DFT results

triclinic Hf2Ta3Mo3C8 (P1, triclinic), neutral Ta vacancy (site 3 of 3), pure-element reservoirs, 32-atom supercell | GGA-PBEsol | defect formation enthalpy ΔH_f 4.68 eV
tetragonal YZrAs (P4/nmm, tetragonal) | GGA-PBEsol | electronic DOS in a window of about ±0.4 eV centered on the Fermi energy 0.804 states/eV per atom
D019 Mn3Ga (P6_3/mmc, hexagonal), Fe incorporated on the Ga sublattice, substitution level 1/6 | AM05 (remark: not the ground state) | electronic DOS in a window of about ±0.4 eV centered on the Fermi energy 1.139 states/eV per atom | spin polarisation near the Fermi level -18.11 % | total spin moment m_s of the cell 62.11 μB | maximum local spin moment 3.253 μB
Mg5Rh6Bi (Cmmm), (010) surface, 19.8 Å film | r²SCAN | surface energy per unit area 1.79 J/m²
tetragonal Li4Rh2AlGa (P-4m2, tetragonal) | SCAN+rVV10 | electronic DOS in a window of about ±0.4 eV centered on the Fermi energy 0.280 states/eV per atom | energy relative to the composition-weighted average of Li2RhGa and Li2RhAl in their F-43m forms -2.008 meV per atom
Fe4IrAl5, slab model of the (110) surface, roughly 8 Å in thickness, outermost Al sites occupied by Zn | HSE12 | calculated E_gap 0.00 eV
BaSrPtO3 (C2/m) | HSE | calculated lowest direct bandgap 2.119 eV
monoclinic Sr6S5Se (C2/m, monoclinic), Sc incorporated on the Sr sublattice (site 1 of 2), substitution level 1/24 | HSE | calculated HOMO-LUMO gap 0.000 eV